{"formula": "hexagonal Ru", "sg": "P6_3/mmc, hexagonal", "case": "fluorine displaced off-center from the ruthenium lattice site", "xc": "LAK + defect scattering theory", "remark": "another form has nearly the same energy", "residual resistivity in the dilute limit (averaged over directions) [μΩ cm per at.%]": 8.81}
{"formula": "hydroxylated monoclinic ZrO2(-111) with 4.5 bridging OH nm⁻²", "case": "reaction O-H* + MoO2Cl2 → O-MoO2Cl* + HCl at a full inhibitor layer of butylphosphonic acid (bound by BuPO3H2 + OH* → PC4H10O3* + H2O; 4.5 per nm²), 1.33 nm² surface unit cell, gas-phase pressure of 10 Pa", "xc": "transition-state theory on HSE06-D3(BJ)//r2SCAN+rVV10", "remark": "not checked against measurements; from a constrained structure, not a true saddle; the final products' energy is unknown; the reference layer relaxed to a lower form; with estimated vibrations", "log10 of the net rate per site in s⁻¹, ignoring competing reactions (250 °C)": -30.6, "log10 of the net rate per site in s⁻¹, ignoring competing reactions (400 °C)": -24.1, "log10 of the net rate per site in s⁻¹, ignoring competing reactions (550 °C)": -20.0}
{"formula": "amorphous mixed oxide of indium, gallium and zinc in the atomic proportions 3:1:1", "case": "O atom (neighbours In at 2.11 Å (which has 6 O), In at 2.13 Å (6 O), In at 2.14 Å (6 O), In at 2.40 Å (6 O)), quenched sample no. 3, free of defects, convolved with a 1 eV broadening function, energies calibrated on the observed peak of ZnO", "xc": "r2SCAN with half a core hole", "remark": "not checked against measurements; a learned potential made the glass", "peak cross-section of the O K-edge absorption (1st of 2 peaks) [Mb]": 1.09, "peak cross-section of the O K-edge absorption (2nd of 2 peaks) [Mb]": 1.15}
{"formula": "α-cristobalite SiO2(101) with 4.9 single silanols per nm²", "case": "etch step (*O)3SnF + HCl(g) → (*O)2SnClF···*OH (HCl adding across the Sn-O back bond; Sn in place of the reacting Si atom), 1.63 nm² cell", "xc": "rev-vdW-DF2//r2SCAN+rVV10", "remark": "not checked against measurements", "adsorption energy before reaction (negative if bound) [eV]": -0.47, "reaction energy (from the separated reactants to the product) [eV]": -0.96, "reaction energy (from the separated reactants to the product, at the best site found) [eV]": -1.13}